## Ga3Al2BP6 in P3m1
HISS results
computed band-gap energy: 2.0 eV